DFT results

compound; symmetry; case; theory; remark; electronic DOS in a window of about ±0.2 eV centered on the Fermi energy [states/eV per atom]
NbMoN2; P6_3/mmc; (11-20) face, 5.8 Å thick film; DFT-LDA; -; 0.465
InGa4Al; C2/m; -; BEEF-vdW; doubtful; 0.395